{"compound": "CsCl-type ZrRu", "method": "PBEsol", "D(E) averaged from about 0.2 eV below to about 0.2 eV above EF [states/eV per atom]": 0.312, "Fermi velocity averaged over the Fermi surface [10⁵ m/s]": 6.664}